Computed values

1. Ga4PN2As [Pmm2]: MACE-MPA-0 (machine-learned potential) energy of mixing from Ga4P3As and Ga4N3As in the Pmm2 structure 109.2 meV/atom